First-principles data

- a shorted capacitor of polar (Pca21) Hf0.5Zr0.5O2 (111) between Ru(0001) electrodes, 6 cation planes thick, ordered alloy, hcp Ru strained to fit the film, abrupt single-domain model, polarization counted from cubic fluorite, with 1 O removed for each outermost cation at its top interface, polarized toward the top interface, at the interface that the polarization points away from: r2SCAN+rVV10 (remark: not checked against measurements) interfacial Hf–Ru contact density (Hf in the film, Ru in the electrode) 15.5 per nm², shortest distance from a film hafnium atom to an electrode ruthenium atom 2.99 Å, average Hf–Ru contact length (Hf in the film, Ru in the electrode) 3.42 Å